Rh(CH3NC(CH3)NCH2)* → Rh* + CH3NC(CH3)NCH2* over the Al/Rh-terminated RhAl (110) surface / RPBE//rev-vdW-DF2 (remark: an earlier saddle may be higher) / forward barrier Ea,fwd, referenced to the adsorbed reactant: 0.36 eV
low quartz (silica), nearest-neighbor H_i–Zr_Si pair, charge 0, spin 1/2, about C1 symmetry, nucleus: Zr with 4 O at 1.93 to 2.19 Å, part of the defect and with the most spin / DD-PBE0 on HSE06 geometries (remark: hardly checked against measurements for such a metal; this charge is never the stable one; the orbital term is left out, and may be large; the isotropic part lacks core polarization) / Zr-91 spin-dipolar hyperfine constant A_dip (A∥ = A_iso + 2A_dip): -11.6 MHz
(OH + H)/Ge(100)-(2×1) with one pair on every dimer and all pairs oriented alike along the row, band of the Hf-Cl stretch of Cl bonded to Hf (the lower in wavenumber of 2 such; one mode per cell) at the reacting site after the step O-H* + HfCl4 → O-HfCl3* + HCl, 1.3 nm² cell / PBEsol (remark: not checked against measurements; the product may have lower forms) / IR band intensity per simulation cell (electric field along the surface normal): 1.1 km/mol
Al3Sc [Pm-3m], F trapped at a vacancy of Sc, F next to 3 Al, including the vacancy's formation, F taken from HF with release of H2, removed Sc referred to the pure element / PBEsol on rescaled r²SCAN geometries (remark: not checked against measurements) / solution energy E_sol excluding zero-point energy: 2.47 eV / energy of solution corrected for zero-point vibrations using r2SCAN frequencies: 2.40 eV
amorphous-phase TiO2, one H2O molecule / transition-state theory on r²SCAN+rVV10 (remark: not checked against measurements; a learned potential made the glass; for the intact gas, which may also react with the glass; uncertain by an order of magnitude or more; a real film may be far more permeable; in some cells the gas reacts beyond the saddle, or a lower path may be missing, or the gas only turns or shifts at the saddle) / log10 of the permeation coefficient in mol/(m·s·Pa) (low-pressure limit, 200 °C, median of 5 cells): -32.0 / log10 of the permeation coefficient in mol/(m·s·Pa) (low-pressure limit, 400 °C, median of 5 cells): -27.3
thermal ALD of RhSi on Si-terminated MnP-type RhSi(011) (b < a < c) using RhCl3 followed by SiH3N(CH3)2, doses: 10 Pa for 2 s then 100 Pa for 10 s, with 5 s purges / a mean-field microkinetic model on optB88-vdW//rev-vdW-DF2 (worse than guessing on published processes) (remark: this model missed its lab check; growth from the precursor alone may be false; some by-products' volatility is assumed; saturation is unsure, as dense layers rebuild the surface; self-limited growth; the amount may depend on the film's assumed reach) / net Rh deposition per ALD cycle at 100 °C: 9.5 atoms/nm² / net Si deposition per ALD cycle at 100 °C: 13 atoms/nm²
polar orthorhombic (Pca21) HfO2 with Gd on 6.25% of the cation sites and Ta on 6.25% of the cation sites, stress-free, one quasi-random Hf28Gd2Ta2O64 cell, uniform polarization reversal with the polar and spacer layers swapping roles / r²SCAN+rVV10 (remark: another path to the same state is lower; 4f levels left out) / saddle-point volume per cation site: 35.57 Å3 / computed band gap (at the transition state): 4.65 eV
amorphous Al2O3 on amorphous InGaZn4O7, O vacancy (charge +2; 5.1 Å into the amorphous Al2O3 from the interface; nearest its centre are Al at 1.8 Å, O at 1.9 Å and O at 2.1 Å) in a stack / PBEsol on HSE06 geometries (remark: atoms' shifts narrowly missed their lab check; one small model of the interface; includes a wider rearrangement of the stack) / change in initial-state Al 2p binding energy caused by the defect at one atom 3.5 Å from its centre: 0.91 eV / change in initial-state O 1s binding energy caused by the defect at one atom 3.5 Å from its centre: 0.58 eV / change in initial-state Al 2p binding energy caused by the defect at one atom 3.6 Å from its centre: 1.17 eV / change in initial-state O 1s binding energy caused by the defect at one atom 3.6 Å from its centre: 0.70 eV / change in initial-state Al 2p binding energy caused by the defect at one atom 3.7 Å from its centre: 0.83 eV
decomposition of surface-bound W(CH3) to surface-bound W(CH2) and hydrogen adatom on W(110) / r²SCAN+rVV10//rev-vdW-DF2 (remark: this method puts whole depositions too far uphill) / energy change of the surface reaction, each species adsorbed on its own: -0.53 eV
amorphous InGaZnO_x (In/Ga/Zn molar ratio 4/2/3), O atom (bonded to 2 In and 1 Ga; 3.91 Å from the defect) at interstitial H (charge -1; as H on metal; nearest metals In at 1.9 Å, In at 2.1 Å, In at 3.0 Å, Zn at 3.3 Å and Ga at 3.6 Å) / r2SCAN (remark: not checked against measurements; a learned potential made the glass; usually not the lowest form at this charge; without the cell's charged background, about 0.2 eV higher per unit of positive charge; with the core hole its sign may differ) / O 1s binding energy shift without final-state effects, relative to the O average in the defect-free film: -0.49 eV / O 1s BE shift (initial state only, same atom, defective minus pristine): -0.10 eV
c-silicon, nearest-neighbor Te_Si–Sb_Si pair, charge +1, atom: Te with 6 Si at 2.54 to 3.20 Å and 1 Sb at 3.27 Å, part of the defect / r²SCAN ΔSCF (remark: such values missed their lab check, which had only other elements; one k-point can split like atoms by about 0.3 eV) / Te 3d XPS chemical shift vs. Te on the Si site (q = +2): -1.34 eV / initial-state term of ΔEB(Te 3d) (reference: Te on the Si site, defect charge +2): -1.27 eV / core-hole screening contribution to the Te 3d binding-energy shift with respect to substitutional Te_Si with charge +2: -0.07 eV
NiAl [Pm-3m], Ga migration by the vacancy mechanism, on Al's site, paired with a vacancy of Al / RPBE on r²SCAN geometries (remark: not checked against measurements) / solute–vacancy binding enthalpy at 0 K (positive when the pair is bound): 0.10 eV
Ru(0001) surface reaction step Zn(C2H5)(s) + RuOF4(s) → Zn(C2H5)F(s) + RuOF3(s), with (s) denoting an adsorbed surface species / rev-vdW-DF2 (remark: this method puts whole depositions too far uphill) / energy change of the surface reaction, each species adsorbed on its own: -0.35 eV
non-crystalline Si3N4 with 4.3 surface NH2 and 4.3 surface NH per square nanometer, bis(ethylcyclopentadienyl)ruthenium adsorbed on a full inhibitor layer of trichloro(propyl)silane (bound by Si(nPr)Cl3 + H* → SiC3H7Cl2* + HCl; 2.6 per nm²), 1.16 nm² cell / transition-state theory on rev-vdW-DF2//r²SCAN+rVV10 (remark: not checked against measurements; one patch of a glass that a learned potential made; the slab has a lower form; with estimated vibrations) / Arrhenius Ea for molecular desorption at 250 °C: 0.70 eV / log10(k_des/s⁻¹) for molecular desorption at 150 °C: 9.9 / log10(k_des/s⁻¹) for molecular desorption at 250 °C: 11.5 / log10(k_des/s⁻¹) for molecular desorption at 350 °C: 12.6
gas-phase reaction SiMe3(NHSiMe3) → SiMe2(NHSiMe3) + Me / a collision-limit estimate on PBE0-D3(BJ) (remark: not checked against measurements) / maximum possible log10 k∞ at 200 °C, k∞ in s⁻¹: -22.0 / maximum possible log10 k∞ at 300 °C, k∞ in s⁻¹: -14.9 / maximum possible log10 k∞ at 400 °C, k∞ in s⁻¹: -9.9
reaction ZrCl2* → ZrCl* + Cl* on Si-terminated ZrSi2(021) (axes c < a < b) / harmonic transition-state theory on r²SCAN+rVV10//rev-vdW-DF2 (remark: the same calculation in rev-vdW-DF2 missed its lab check on barriers; the barrier may be too low, as DFT didn't follow the whole path) / decadic logarithm of the forward rate coefficient in s⁻¹ at 200 °C: 3.4 / decadic logarithm of the forward rate coefficient in s⁻¹ at 300 °C: 5.0 / decadic logarithm of the forward rate coefficient in s⁻¹ at 400 °C: 6.2 / log10 of the site-normalized backward rate constant in s⁻¹ at unit coverages, 300 °C: 5.3
pristine NiSi(010) in the Pnma setting with b as the smallest lattice parameter, surface Ni atom (bonded to H and 4 Si; 0.1 Å above the adsorbate-free surface's top heavy atom; one of 2 alike) beside reacted SiH(NMe2)3 (split into C6H18N3Si (on Si) and H (on Ni)), coverage 0.89 per nm² / r²SCAN ΔSCF on r²SCAN+rVV10 geometries (remark: its lab check passed, but had no case like this; the thin slab distorts; the surface is metastable, as it has a lower form; other products may be lower) / Ni 2p3/2 relative binding energy (substrate line set to zero): -0.64 eV / Ni 2p3/2 CLS in the initial-state approximation, relative to the substrate peak: -0.63 eV / screening component of the substrate-referenced nickel 2p3/2 binding-energy shift: -0.01 eV
the gas-phase reaction Ru(C2H5)Cp(CO)2 + C6H5OH → Ru(OC6H5)(C2H5)(CO)2 + CpH, second reactant: a molecular model of a phenolic hydroxyl; surface modeled: an oxidised carbon mask, or a resist / r²SCAN-D4//ωB97X-D3(BJ) (remark: not checked against measurements; the new group bends back onto the metal, which a surface may not allow) / heat of reaction ΔH at 298 K: 122.3 kJ mol⁻¹
polar orthorhombic (Pca21) Hf0.5Zr0.5O2 with Sc on 12.5% of the cation sites and compensating vacancies on 3.12% of the O sites, stress-free, one quasi-random Hf14Zr14Sc4O62 cell, uniform polarization reversal with oxygen crossing the cation planes, through Pbcm / r²SCAN+rVV10 / saddle-point volume per cation site: 32.98 Å3 / computed band gap (at the transition state): 3.52 eV
CCC adsorbed on Mo(321) / rev-vdW-DF2 / shortest C-Mo distance (adsorbate C, surface Mo): 2.13 Å / longest C–C bond in the adsorbed species: 1.46 Å
a single Mo adatom on Pt(100) / transition-state theory on PBEsol with r²SCAN+rVV10's prefactor (remark: the same calculation in r2SCAN+rVV10 missed its lab check on barriers; the adatom is metastable, as it's lower once it enters or rearranges the surface; the prefactor is assumed, and may be tenfold off; only a scale, as the barrier is under 3 kT) / surface exchange rate per path for the adatom at 250 °C: 6e+11 s⁻¹ / surface exchange rate per path for the adatom at 400 °C: 9.8e+11 s⁻¹
baddeleyite-type hafnium oxide, Ti_i defect, charge +3, spin 1/2, about C1 symmetry, nucleus: Hf with 7 O at 2.00 to 2.29 Å, 3.17 Å from the atom with the most spin / DD-PBE0 on HSE06 geometries / site spin magnetisation (Voronoi-cell integration): 0.005 electrons
wurtzite AlN [P63mc], Al on N's site, charge -1, spin 1/2, about Cs symmetry, nucleus: N with 4 Al at 1.86 to 1.91 Å, 3.15 Å from the atom with the most spin, mean of 2 alike / PBEsol on HSE06 geometries / isotropic part of the nitrogen-14 hyperfine tensor: 19.3 MHz / ¹⁴N anisotropic hyperfine constant b (A∥ = a + 2b): 3.48 MHz / site spin magnetisation (Voronoi-cell integration): 0.074 electrons
an isolated pair of neutral In and Os atoms, lowest electronic state found, relative to the separate atoms / scalar-relativistic r²SCAN (remark: not checked against measurements; lacks spin-orbit coupling, which matters here) / E_int at R = 1.8 Å: 7.378 eV / E_int at R = 2 Å: 1.427 eV / E_int at R = 2.2 Å: -1.249 eV / E_int at R = 2.4 Å: -2.361 eV